[PBEsol] LaAlH₆ (space group R3̄m): C44 = 9.06 GPa, Hill-averaged Poisson ratio = 0.319
[r2SCAN] ordered Ta₂Al₀.₅Ga₀.₅ (space group Cmmm): optical reflectance for 589 nm light = 52.45 %, refractive index at 589 nm = 3.610, refractive index at 193 nm = 1.642, optical extinction coefficient at a wavelength of 193 nm = 2.471
[r2SCAN+SOC] RbLuTe2 (space group P63/mmc): m_h* (harmonic average over directions) = 0.351 m_0
[SevenNet-0 (machine-learned potential)] KReF₆ (space group Fm3̄m) (remark: without LO-TO splitting): maximum zone-center phonon frequency (no LO-TO splitting) = 624 cm^-1
[r2SCAN] Li₂InNiF₈ (space group Cmmm), at 9 GPa: net magnetization = 0.08 μB per atom
[SevenNet-l3i5 (machine-learned potential)] Ta₈AlP₃ (space group P422): C44 = 89.80 GPa, Hill-averaged Poisson ratio = 0.353, polycrystalline longitudinal sound velocity = 4.762 km/s, transverse elastic wave velocity in the polycrystal = 2.271 km/s, elastic Debye temperature θ_D = 301.4 K
[HSE12] LaYCo₂CSi₂ (space group Cm): calculated VBM–CBM gap = 0.00 eV
[r2SCAN+rVV10] Y₂FeMoCSi₂ (space group Cm): DOS within ~0.2 eV of E_F = 0.603 states/eV per atom
[HSE06] CaSnO₃ (space group R3̄), -4.5% biaxial strain in the (0001) plane: strain perpendicular to the (0001) plane = 4.084 %
[r2SCAN] AgCd₂AlSe₄ (space group Pmm2): energy relative to the ordered I4̄2m structure = 62.10 meV/atom
[PBEsol] CaAlCuS₃ (space group Cmcm) (remark: doubtful): electron band mass = 0.61 m_0
[LDA] In2Al3N5 (space group C2/m): calculated lowest direct band-gap energy E_dir = 2.038 eV